DFT results

compound & space group & method & remark & highest phonon wavenumber at q = 0 (without LO–TO splitting) [cm-1] \\
\hline
Ge2SnTe4 & C2/m & SevenNet-0 (machine-learned potential) & without LO-TO splitting & 152 \\
Zr2ScMg & Pmm2, orthorhombic & DFT (PBEsol) & without LO-TO splitting & 238 \\
Ga2CuPd3 & Ibam, orthorhombic & MACE-MPA-0 (machine-learned potential) & without LO-TO splitting & 271 \\
HgCd2S2Te & Imm2, orthorhombic & Stillinger-Weber (force field) & without LO-TO splitting & 363 \\
AuPtCaSr & F-43m, cubic & PET-OMAD-S (machine-learned potential) & without LO-TO splitting & 178 \\
VTiMnS4 & Cm, monoclinic & DFT (PBEsol) & without LO-TO splitting & 450 \\
Ga2CuAuO4 & P-6m2, hexagonal & MACE-MPA-0+D3(BJ) (machine-learned potential) & without LO-TO splitting & 658 \\
SrLaPd2As2 & P-3m1 & SevenNet-0 (machine-learned potential) & without LO-TO splitting & 162 \\
ZrVAg & P4/nmm & DFT (PBEsol) & without LO-TO splitting & 273 \\
Nb6Ta & I4/mmm, tetragonal & SevenNet-0 (machine-learned potential) & without LO-TO splitting & 147 \\
CrMo4V8 & C2/m, monoclinic & DFT (PBEsol) & without LO-TO splitting & 295 \\
Nb2Te3 & P21/m, monoclinic & PET-OMAD-S (machine-learned potential) & without LO-TO splitting & 260 \\
SrCaAu2Ga2 & P-3m1 & PET-MAD-S 1.6 (machine-learned potential) & without LO-TO splitting & 197 \\
Al4Ni3Pt & I4/mmm, tetragonal & DFT (PBEsol) & without LO-TO splitting & 370 \\
Zr2Co2Al & Immm & EAM (force field) & without LO-TO splitting & 344 \\
Ni2PtFe6 & C2/m, monoclinic & PET-OMat-S (machine-learned potential) & without LO-TO splitting & 271 \\
Al4CuAg & P3m1, trigonal & EAM (force field) & without LO-TO splitting & 297 \\
Al2WV3C2 & P3m1, trigonal & PET-OMAD-S (machine-learned potential) & without LO-TO splitting & 699 \\
Ti6N5 & C2/m, monoclinic & DFT (PBEsol) & without LO-TO splitting & 670 \\
TaZr2C2N & P3m1, trigonal & SevenNet-0 (machine-learned potential) & without LO-TO splitting & 563 \\
MoTi4HfN6 & C2/m, monoclinic & DFT (PBEsol) & without LO-TO splitting & 671 \\
Ti6BP2 & P-62m, hexagonal & DFT (PBEsol) & without LO-TO splitting & 617 \\
MnFeAl2 & Fm-3m & MACE-MPA-0 (machine-learned potential) & without LO-TO splitting & 252 \\
InAuCo & P3m1, trigonal & DFT (PBEsol) & without LO-TO splitting & 184 \\
InAu5Ca4 & P4/mmm, tetragonal & PET-MAD-S 1.6 (machine-learned potential) & without LO-TO splitting & 210 \\
Ag2CdGeSe3Te & Cm & DFT (PBEsol) & without LO-TO splitting & 254 \\
CdAg2GeSeTe3 & Cm, monoclinic & SevenNet-0 (machine-learned potential) & without LO-TO splitting & 217 \\
In2IrCa & Cmcm, orthorhombic & PET-MAD-S 1.6 (machine-learned potential) & without LO-TO splitting & 192 \\
IrTaHf2 & P4/mmm, tetragonal & DFT (PBEsol) & without LO-TO splitting & 174 \\
Cu2Pd3W & P4/mmm, tetragonal & EAM (force field) & doubtful: it relaxed to a cell whose proportions differ from the given one's by over 8%; without LO-TO splitting & 223 \\
Ba4AgIn & P4/mmm & PET-OMat-S (machine-learned potential) & without LO-TO splitting & 90 \\
Ni4Pt5 & C2/m, monoclinic & PET-OMat-S (machine-learned potential) & without LO-TO splitting & 209 \\